First-principles data

Within rev-vdW-DF2//r2SCAN+rVV10, the reaction O-H* + Y(MeCp)3 → O-Y(MeCp)2* + MeCpH (Y(MeCp)3 = tris(methylcyclopentadienyl)yttrium) at a full inhibitor layer of (dimethylamino)trimethylsilane (bound by SiMe3(NMe2) + H* → SiC3H9* + C2H7N; 2.5 per nm²), less one molecule per cell, on amorphous HfO2 with 6.7 OH per nm² (1.19 nm² cell) (remark: not checked against measurements; one patch of a glass that a learned potential made) is found to have a transition-state energy referenced to the reactants at infinite separation of 0.42 eV, an Ea from the adsorbed state of 1.29 eV, a change in transition-state energy on inhibition, inhibited minus uninhibited, most favourable site on each surface of 1.24 eV, an energy change of reaction from isolated reactants to adsorbed products of -0.15 eV and a reaction energy including product desorption, relative to the separated reactants of -0.72 eV.

The reaction Ru(tmm)(CO)3 → Ru(tmm)(CO)2* + CO* (Ru(tmm)(CO)3 = tricarbonyl(trimethylenemethane)ruthenium) at a full inhibitor layer of octylphosphonic acid (bound by OctPO3H2 → PC8H18O3* + ½ H2; 5.7 per nm²), less one molecule per cell, on clean ruthenium (0001) surface (cell footprint 1.57 nm²) was studied in r2SCAN+rVV10 (remark: not checked against measurements; from a constrained structure, not a true saddle; the inhibitors move aside, over an unknown barrier; the reference layer relaxed to a lower form), where its transition-state energy referenced to the reactants at infinite separation equals 4.09 eV, its Ea from the adsorbed state equals 4.67 eV and its change in transition-state energy on inhibition, inhibited minus uninhibited, most favourable site on each surface equals 8.02 eV.

Within rev-vdW-DF2//r2SCAN+rVV10, the reaction O-H* + Ru(PhEt)(Et-chd) → O-Ru(PhEt)(Et-chd·H)* (Ru(PhEt)(Et-chd) = (1-ethyl-1,4-cyclohexadiene)(ethylbenzene)ruthenium) on TiN(111), with a full layer of O in the places of the next N, and H on one O in three (0.93 nm² cell) (remark: r2SCAN+rVV10 missed its lab check on barriers; a higher saddle may lie on the way) is found to have a transition-state energy referenced to the reactants at infinite separation of 0.53 eV.

The reaction [C8H17O3P]H* + MoCl5 → [C8H17O3P]MoCl4* + HCl at a full inhibitor layer of octylphosphonic acid (bound by OctPO3H2 + OH* → PC8H18O3* + H2O; 4.1 per nm²), less one molecule per cell, on amorphous SiO2 with 4.1×10¹⁴ OH/cm² (cell footprint 1.45 nm²) was studied in HSE06-D3(BJ)//r2SCAN+rVV10 (remark: not checked against measurements; from a constrained structure, not a true saddle; one patch of a glass that a learned potential made; the products lie above the transition state; the reference layer relaxed to a lower form; the slab has a lower form), where its transition-state energy referenced to the reactants at infinite separation equals 0.49 eV.

Within optB88-vdW//r2SCAN+rVV10, the reaction Hf(OtBu)4 → C16H35HfO4* + H* (by C-H scission; Hf(OtBu)4 = tetrakis(tert-butoxo)hafnium) at a full inhibitor layer of butanethiol (bound by BuSH → C4H9S* + ½ H2; 6.1 per nm²), less one molecule per cell, on clean tungsten (110) surface (cell footprint 1.48 nm²) (remark: not checked against measurements; the reference layer relaxed to a lower form) is found to have a transition-state energy referenced to the reactants at infinite separation of 1.74 eV, an Ea from the adsorbed state of 3.08 eV, a change in transition-state energy on inhibition, inhibited minus uninhibited, most favourable site on each surface of 4.09 eV and an energy change of reaction from isolated reactants to adsorbed products of 0.87 eV.

Within optB88-vdW//r2SCAN+rVV10, the reaction [C3H2N2]H* + Ru(EtCp)2 → [C3H2N2]Ru(EtCp)* + EtCpH (Ru(EtCp)2 = bis(ethylcyclopentadienyl)ruthenium) at a full inhibitor layer of imidazole (bound by imidazole → C3H3N2* + ½ H2; 6.1 per nm²) on clean copper (111) surface (cell footprint 1.48 nm²) (remark: not checked against measurements; from a constrained structure, not a true saddle) is found to have a transition-state energy referenced to the reactants at infinite separation of 4.29 eV and an Ea from the adsorbed state of 5.13 eV.